First-principles data

## Ba1 Mg3 O12 Tl1 V3 [C2/c, no. 15]
HSE06 results
HSE06 lattice thermal conductivity along the most conductive direction at 300 K: 1.30 W/(m K)

## Al1 O4 V1 [P2/c, no. 13]
r²SCAN+U results
V/N: 14.9 Å3/atom

## Bi1 Y5 Zn2 [I4/mcm, no. 140]
r²SCAN, from the Fermi surface results
directionally averaged Drude plasma energy: 1.75 eV

## C3 Cl2 Li6 [P21/c, no. 14], temperature: 300
Boltzmann equation in r²SCAN results
directionally averaged lattice contribution to the thermal conductivity at 300 K (DFT, r2SCAN): 2.23 W/(m K)
lattice contribution to the thermal conductivity along the least conducting axis at 300 K, calculated by solving the BTE with the r²SCAN functional: 2.01 W/(m K)
κph anisotropy ratio (max/min, 300 K, r2SCAN-BTE): 1.20
average phonon broadening relative to mode frequency at 300 K from the BTE with the r2SCAN functional: 6.37 %
fraction of the phonon thermal conductivity carried by interband tunneling at 300 K (r2SCAN BTE): 30.62 %

## Ag1 Li1 S1 [R-3m, no. 166]
r²SCAN+D4 results
net spin moment: 0.00 Bohr magnetons per atom

## Cs1 Hf1 O3 Rb1 [C2/c, no. 15]
r²SCAN results
formation energy: -2.68 eV atom⁻¹

## Br2 Ni1 Te1 V1 [P-3m1, no. 164]
r²SCAN results
ρ: 5.18 g cm⁻³
decomposition energy ΔEd (compound minus competing phases): 19 meV per atom
cohesive energy Ec: 3.68 eV atom⁻¹
total DOS at the Fermi energy: 0.32 per eV per atom

## Rb3Zn4As4I [P4/mmm]
r²SCAN results
ρ: 4.86 g cm⁻³
decomposition energy ΔEd (compound minus competing phases): 36 meV per atom
cohesive energy Ec: 2.36 eV atom⁻¹
total DOS at the Fermi energy: 0.24 per eV per atom